Task: estimate the LAK on r²SCAN geometries result for an O atom (bonded to 2 In and 1 Ga; 3.79 Å from the defect) at an O vacancy holding one H (charge -1; as H on metal; the missing O was bonded to 4 In; nearest metals In at 1.9 Å, In at 2.0 Å, In at 2.5 Å, In at 2.7 Å and Ga at 3.6 Å) in amorphous InGaZnO<sub>4</sub> with a low mass density of 5.53 g cm⁻³ (remark: such values missed their lab check; a learned potential made the glass; metals trap two of the electrons, and in HSE06 such forms are almost never as stable as charge +1; includes a lasting rearrangement of the glass).
Answer: nuclear quadrupole coupling constant C_Q of ¹⁷O 6.39 MHz